Simulation summary

LAK gives Hf2Ti2Si3Ge in Pm (remark: doubtful: it includes the strain energy of another functional's geometry) a formation energy from the elements of -0.66 eV atom⁻¹.
WC predicts that SrPbZr<sub>2</sub>O<sub>6</sub> in Pmm2, orthorhombic (remark: doubtful: it includes the strain energy of another functional's geometry) has a formation energy from the elements of -2.94 eV atom⁻¹.
PBE predicts that Bi<sub>3</sub>Te<sub>2</sub>Se in P-3m1, trigonal (remark: doubtful: it includes the strain energy of another functional's geometry) has a formation energy from the elements of -0.21 eV atom⁻¹.
PET-OMAD-S (machine-learned potential) gives La<sub>5</sub>Sn<sub>3</sub> in P6<sub>3</sub>/mcm, hexagonal (remark: doubtful: it relaxed to a cell whose proportions differ from the given one's by over 8%) a formation energy from the elements of -0.70 eV atom⁻¹.
Measurements on SiC (phase not stated) find a formation enthalpy of -65.3 kJ/mol, or -0.338 eV/atom (298 K, marked uncertain). PBEsol predicts that SiC in P3m1 has a formation energy from the elements of -0.27 eV atom⁻¹.
WC gives Cd<sub>5</sub>HgS<sub>6</sub> in P3m1, trigonal (remark: doubtful: it includes the strain energy of another functional's geometry) a formation energy from the elements of -0.54 eV atom⁻¹.
PBE+U gives SrNi2B2O7 in C2 a formation energy from the elements of -2.12 eV atom⁻¹.
PBEsol predicts that CsSrF<sub>3</sub> (cesium strontium trifluoride) in R-3c, rhombohedral has a formation energy from the elements of -3.47 eV atom⁻¹.